First-principles data

When an interstitial C defect in the near-interface region of an Al₂O₃/4H-SiC(0001) stack (5.4 Å into the 4H-SiC from interface 2, the C face, (000-1), of 4H-SiC against Al2O3, bonded to 1 C + 2 Si at charge +2, bonded to 4 Si at charge -2, Fermi level at the VBM of 4H-SiC, against graphite) is calculated with r2SCAN (remark: one site in one model; the defect moves or rebonds away from this site; its depth differs with its charge; not checked against measurements), the formation energy (charge -2) is 10.68 eV.